First-principles data

## NiAs-type CrAs [P6₃/mmc]
DFT-r2SCAN results
density of states within about 0.2 eV of the Fermi level: 0.487 states/eV per atom
spin polarisation near the Fermi level: 41.90 %
largest spin moment on one atom: 2.937 μB
expt.: CrAs (MnP type, Pnma): ordered moment 1.67 μB (for Cr, double-helix order)

## orthorhombic CuNi₃Co₄ [Pmmm], under uniaxial strain of +3% in the [010] direction
WC results
net magnetic moment: 1.06 μB/atom

## tetragonal TaSbS₅ [I4mm]
MACE-MPA-0 (machine-learned potential) results
volume: 35.5 Å³/atom

## CrBr2 [C2/m], at 1.5 GPa
rVV10 results
remark: not the ground state
largest spin moment on one atom: 3.474 μB

## hexagonal Mo₃WS₈ [P6̄m2], (0001) biaxial strain, ε∥ = +1%, ε⊥ = 0
optB88-vdW results
hole mass (harmonic mean over directions): 0.695 m_e

## rhombohedral Mg₂SSe [R3m]
HSE03 results
calculated smallest direct gap: 3.571 eV

## orthorhombic CuCoSi₂ [Pmc2₁]
DFT (LDA) results
calculated band gap: 0.00 eV

## Na3AsSe3 [P213], +2.4% biaxial strain in the (001) plane, other dimensions held
PET-MAD-S 1.6 (machine-learned potential) results
energy relative to the unstrained cell: 3.990 meV/atom
mean in-plane stress, positive in tension: 0.975 GPa

## orthorhombic Nb₂AsP [Imm2], under uniaxial strain of +1.5% in the [001] direction
DFT-PBEsol results
remark: doubtful
density of states within about 0.2 eV of the Fermi level: 0.183 states/eV per atom

## orthorhombic Ni₆Rb₂O₇ [Pnnm]
DFT-r2SCAN results
net magnetic moment: 0.00 μB/atom

## tetragonal Hf₂PbBaO₆ [P4/mmm]
DFT-PBEsol results
remark: doubtful
mean electron effective mass: 0.45 m_e

## Bi₂ZnTe₄, ultrathin sheet, under an in-plane biaxial strain of +1.2%
DFT (LDA) results
electron affinity: 4.66 eV